Calculated properties

r2SCAN-L gives a sheet of monoclinic W2SeTe3 [Pm, #6] (1-layer slab) (remark: doubtful) a vacuum work function of 4.40 eV. mBEEF gives a (110) film of Ti2MoAl (thickness: approx. 14 Å) a vacuum work function of 4.57 eV. optB86b-vdW predicts that the (10-11) surface of AlB2-type MgB2 [P6/mmm] (10.6 Å film) has a vacuum work function of 3.70 eV. PBEsol gives a (11-20) film of YAu2In (about 9 Å thick (on the ordered crystal's own axes), with Pd for the outermost Au) a vacuum work function of 3.97 eV.